DFT results

1. bare Ru(0001) versus amorphous Si<sub>3</sub>N<sub>4</sub> with surface densities of 4.3 nm⁻² NH<sub>2</sub> and 4.3 nm⁻² NH, initial uptake of tricarbonyl(2,3-dimethylbutadiene)ruthenium after the inhibitor acetylacetone (enol) (100 Pa; a layer with a one-molecule gap in each cell wherever it stays), precursor at 10 Pa: transition-state theory on optB88-vdW//r2SCAN+rVV10 (no better than guessing on published processes) (remark: r2SCAN+rVV10 missed its lab check on sticking probabilities; first steps on ideal surfaces, not a film's selectivity; one patch of a glass that a learned potential made; the slab has a lower form; this approach missed its lab check on selectivity; uptake on Ru(0001) may be too high) log10(R_Ru(0001)/R_Si<sub>3</sub>N<sub>4</sub>) for uptake at 150 °C 15.7, log10(R_Ru(0001)/R_Si<sub>3</sub>N<sub>4</sub>) for uptake at 250 °C 13.6, log10(R_Ru(0001)/R_Si<sub>3</sub>N<sub>4</sub>) for uptake at 350 °C 12.0